a-InGaZnO4 at a low density of 5.24 g/cm³, O atom (bonded to 1 In and 2 Ga; 4.00 Å from the defect) at interstitial H (charge +1; as a hydroxyl; nearest metals Ga at 2.4 Å, Zn at 2.5 Å, Ga at 2.7 Å, Ga at 3.4 Å and Zn at 3.5 Å) | HSE06 on r2SCAN geometries (remark: such values missed their lab check; a learned potential made the glass) | quadrupole coupling C_Q of ¹⁷O: 5.61 MHz